Calculated properties

Cu$_{2}$InO$_{4}$ (I4$_{1}$/a) was studied in r2SCAN meta-GGA, where its bulk modulus B$_{0}$ equals 176 GPa.
Within r2SCAN meta-GGA, Y$_{4}$TlS$_{2}$ (Cmcm) is found to have a bulk modulus B$_{0}$ of 77 GPa.
lithium lead iodide (P2$_{1}$/m) was studied in r2SCAN meta-GGA, where its bulk modulus B$_{0}$ equals 11 GPa.
Within r2SCAN+rVV10, AgGa$_{2}$AsSe$_{2}$ (I$\bar{4}$m2) is found to have a bulk modulus B$_{0}$ of 64 GPa.
Ga2Te3 (Cc) was studied in r2SCAN meta-GGA, where its bulk modulus B$_{0}$ equals 27 GPa.
Ag$_{2}$BeSnSeS$_{3}$ (Cm) was studied in r2SCAN+rVV10, where its bulk modulus B$_{0}$ equals 66 GPa.
Zr$_{2}$Te$_{3}$ (C2/m) was studied in r2SCAN+rVV10, where its bulk modulus B$_{0}$ equals 56 GPa.
Within r2SCAN+rVV10, wolframite-type scandium tantalate (P2/c) is found to have a bulk modulus B$_{0}$ of 191 GPa.
Within r2SCAN+rVV10, Mg$_{8}$Cd$_{16}$Zn$_{7}$CrSe$_{32}$ (C2) is found to have a bulk modulus B$_{0}$ of 55 GPa.
Within r2SCAN meta-GGA, Y$_{12}$MgCo$_{5}$ (Immm) is found to have a bulk modulus B$_{0}$ of 51 GPa.
La$_{3}$Pd$_{4}$Zn$_{4}$ (Immm) was studied in r2SCAN meta-GGA, where its bulk modulus B$_{0}$ equals 86 GPa.
Sr3Al3N5 (P-1) was studied in r2SCAN meta-GGA, where its bulk modulus B$_{0}$ equals 113 GPa.
Rb$_{2}$W(O$_{2}$)$_{4}$ (P2$_{1}$/c) was studied in r2SCAN+rVV10, where its bulk modulus B$_{0}$ equals 29 GPa.
Within r2SCAN+rVV10, Pb$_{6}$GeO$_{8}$ (F$\bar{4}$3m) is found to have a bulk modulus B$_{0}$ of 36 GPa.
CuMnCl$_{3}$ (R$\bar{3}$) was studied in r2SCAN+U+rVV10, where its bulk modulus B$_{0}$ equals 31 GPa.
Within r2SCAN meta-GGA, HgGeS (P21/m) is found to have a bulk modulus B$_{0}$ of 17 GPa.
Within r2SCAN+rVV10, Li$_{3}$Sc$_{5}$S$_{8}$ (R$\bar{3}$m) is found to have a bulk modulus B$_{0}$ of 77 GPa.
SrRh$_{4}$Sb$_{2}$ (P4$_{2}$/mnm) was studied in r2SCAN meta-GGA, where its bulk modulus B$_{0}$ equals 140 GPa.
LiGd2RuO6 (P21/c) was studied in r2SCAN meta-GGA, where its bulk modulus B$_{0}$ equals 134 GPa.
Tm$_{2}$Te$_{5}$ (Cmcm) was studied in r2SCAN+rVV10, where its bulk modulus B$_{0}$ equals 52 GPa.
Fe$_{2}$Be$_{3}$B (R$\bar{3}$m) was studied in r2SCAN meta-GGA, where its bulk modulus B$_{0}$ equals 185 GPa.
Within r2SCAN meta-GGA, SrSn (Cmcm) is found to have a bulk modulus B$_{0}$ of 36 GPa.
Nb7Fe6 (R-3m) was studied in r2SCAN+rVV10, where its bulk modulus B$_{0}$ equals 184 GPa.
Heusler Ni$_{2}$TiIn was studied in DFT (PBEsol), where its bulk modulus B$_{0}$ equals 167 GPa.
Ge4Sb2Te7 (R-3m) was studied in r2SCAN+rVV10, where its bulk modulus B$_{0}$ equals 40 GPa.
Cd31RuO16Te16 (C2) was studied in r2SCAN meta-GGA, where its bulk modulus B$_{0}$ equals 66 GPa.
Within r2SCAN+rVV10, TiGeO4 (I41md) is found to have a bulk modulus B$_{0}$ of 248 GPa.
Sr$_{3}$Ag$_{8}$ (Immm) was studied in r2SCAN meta-GGA, where its bulk modulus B$_{0}$ equals 47 GPa.
Within r2SCAN meta-GGA, AgAsTeO6 (P312) is found to have a bulk modulus B$_{0}$ of 92 GPa.
Within r2SCAN meta-GGA, La$_{2}$Cu$_{2}$Sn (Cmmm) is found to have a bulk modulus B$_{0}$ of 64 GPa.
Within r2SCAN meta-GGA, ZrNi$_{4}$Au (F$\bar{4}$3m) is found to have a bulk modulus B$_{0}$ of 202 GPa.
Within r2SCAN+rVV10, LaZn$_{3}$As$_{3}$ (Pnma) is found to have a bulk modulus B$_{0}$ of 73 GPa.